DFT (PBE) run on Bi₂GeSb₂SnTe₈, sheet finished: formation energy = -0.17 eV/atom
SevenNet-l3i5 (machine-learned potential) run on r-Al₂Ti finished: formation energy = -0.47 eV/atom
DFT (r2SCAN) run on Ti3Pt3GeSi2 (P-62m) (remark: doubtful: it includes the strain energy of another functional's geometry) finished: formation energy = -0.95 eV/atom
PBE+D3 run on BiS₃Sb (No. 160) (remark: doubtful: it includes the strain energy of another functional's geometry) finished: formation energy = -0.36 eV/atom
DFT (PBE) run on Cs₂LiS₄V (No. 70) finished: formation energy = -1.39 eV/atom
PET-OMat-S (machine-learned potential) run on FeCoB2 (Pmc21) finished: formation energy = -0.36 eV/atom
DFT (r2SCAN) run on CdCu₂MgO₄ (No. 6) (remark: doubtful: it includes the strain energy of another functional's geometry) finished: formation energy = -1.21 eV/atom
DFT (PBE) run on BiSb₃Te₆, sheet (remark: doubtful: it includes the strain energy of another functional's geometry) finished: formation energy = -0.13 eV/atom
DFT (PBE) run on Mg2VBr6 (P-31m) (remark: doubtful: it includes the strain energy of another functional's geometry) finished: formation energy = -1.28 eV/atom
DFT-LDA run on CGeSi₈Sn₂ (No. 8) (remark: doubtful: it includes the strain energy of another functional's geometry) finished: formation energy = 0.34 eV/atom
DFT (r2SCAN) run on Pb₄Se₅Sn (No. 139) (remark: doubtful: it includes the strain energy of another functional's geometry) finished: formation energy = -0.64 eV/atom
PET-MAD-S 1.6 (machine-learned potential) run on Cd₅STe₄ (No. 160) finished: formation energy = -0.60 eV/atom
MACE-MPA-0 (machine-learned potential) run on CsRbO2 (Pmmn) finished: formation energy = -1.13 eV/atom
DFT (r2SCAN) run on N₄O₃ScSi₃Y (No. 35) (remark: doubtful: it includes the strain energy of another functional's geometry) finished: formation energy = -2.29 eV/atom
PET-MAD-S 1.6 (machine-learned potential) run on NbTaTe₈ (No. 89) finished: formation energy = -0.33 eV/atom
DFT (PBEsol) run on CaMn₂Se₄ (No. 227) (remark: not the ground state) finished: formation energy = -0.66 eV/atom